First-principles data

## Cs₂LiPO₄ (Cmc2₁, orthorhombic), neutral Li vacancy (VLi), 32-atom supercell, elemental reference states
DFT (PBEsol) results
formation energy: 4.6 eV

## Cs₂InBiI₆(10-10) (R-3, rhombohedral), t_film = 5.1 Å
r2SCAN meta-GGA results
electron affinity: 3.9 eV